First-principles data

## LiSiAsO₅ [P321, #150]
r2SCAN results
magnetic moment: 0.0 μB per atom

## Cu₂SiP₂ [I4̄2d, #122]
HSE06 results
magnetic moment: 0.0 μB per atom